First-principles data

Calculations on GeH₃Cl in Cmc2₁, No. 36 (at 1 GPa) with r2SCAN+D3(BJ) yield a calculated band gap of 5.1 eV.
With r2SCAN, we obtain for LuAgMo₂O₈ in P-3m1, No. 164 (at 15 GPa) an orientationally averaged effective hole mass (harmonic average) of 3.183 m₀.
Calculations on In₆Se₃S₂ in R-3m, No. 166 with PBEsol yield a density of states within about 0.4 eV of the Fermi energy of 0.275 states/eV per atom.
Calculations on CeLaCd₃Pb₃ in P-4m2, No. 115 (+2.4% biaxial strain in the (100) plane, other dimensions held) with PBEsol yield a calculated band gap of 0.0 eV.
Calculations on C₁₀CdMn₂O₁₀ in P-1, No. 2 with rVV10 yield a B0 of 13 GPa.
Calculations on Zn₇Cu in Fmmm, No. 69 (-4.5% biaxial strain in the (010) plane) with r2SCAN yield a distance from Zn to its farthest first-shell neighbor of 2.732 Å and a strain perpendicular to the (010) plane of 4.287 %.
Calculations on In₄PAsSb₂ in Aem2, No. 39 with HSE06 yield a calculated smallest direct gap of 0.333 eV.
With PBEsol, we obtain for Pt5Al6 in Immm a formation energy from the elements of -0.9 eV per atom.
Calculations on HfTi₃O₈ in Cm, No. 8 (-1% biaxial strain in the (100) plane) with r2SCAN yield a calculated smallest direct gap of 3.062 eV.
With SevenNet-l3i5 (machine-learned potential), we obtain for WHf₃S₄Se₄ in R3m, No. 160 a mean atomic volume of 24 Å3/atom.
Calculations on TaNb₄ in C2/m, No. 12 (on the lattice of ZrNb4) with r2SCAN+rVV10 yield a density of states within about 0.2 eV of the Fermi energy of 1.476 states/eV per atom.
Calculations on Pb₂ZnSSe₂ in Cmc2₁, No. 36 with PBEsol yield a mean atomic volume of 26 Å3/atom.
Calculations on SrPbZrVO₆ in F-43m, No. 216 with r2SCAN yield a mean atomic volume of 13 Å3/atom.
With SevenNet-0 (machine-learned potential), we obtain for Na₂ScTiO₄ in P2/m, No. 10 a formation energy from the elements of -2.7 eV per atom.
With PBEsol, we obtain for Ni₂AgCuIn₈ in P422, No. 89 a B0 of 82 GPa.
With BEEF-vdW, we obtain for LiNb₁₃O₃₃ in C2/m, No. 12 a me* of 0.87 m₀.